Simulation summary

Calculations on Al₆Sb₅As (Pm) with DFT-PBEsol yield a lattice constant a of 7.452 Å, a lattice constant b of 4.309 Å and a lattice constant c of 10.53 Å.